Calculations on Cd8S6TeSe in Pm with r2SCAN0+SOC yield a calculated electronic band gap of 2.74 eV.
With DFT (r2SCAN), we obtain for RuCoGa2 in P4/mmm a room-temperature resistivity of 5.1 μΩ-cm.